Simulation summary

[PBEsol on r2SCAN+rVV10 geometries] freestanding (101)-oriented tetragonal HfO2 (P42/nmc) thin film with a thickness of 6 cation layers, indexed on a 3.6 × 3.6 × 5.2 Å cell, bare, doped with 1 Al for Hf and 1 F for O per 45 Å² cell, dopants in the second cation layer (remark: the same calculation in r2SCAN+rVV10 missed its lab check; the doped film is only metastable; the doped film is only metastable with the dopants in the middle): segregation energy from the film's middle (negative if favorable) = -0.238 eV per Al
[PBEsol on r2SCAN+rVV10 geometries] isolated slab with 6 metal-atom layers built from bulk ferroelectric Pca21 ZrO2 in the (001) orientation, c as the polar axis, (1×2) cell, adsorbates: 2 OH⁻ (positive face) and 2 H⁺ (negative face), defects per 53 Å² cell: 2 Al_Zr and 1 V_O, dopant site: outermost cation layer at the positive polar face (remark: the same calculation in r2SCAN+rVV10 missed its lab check; includes a lasting rearrangement of the host; the doped film is only metastable with the dopants in the middle): segregation energy from the film's middle (negative if favorable) = -0.556 eV per Al